At the DFT (PBEsol) level, ScMo<sub>2</sub>Cr in P2/m shows a formation energy of 0.22 eV/atom.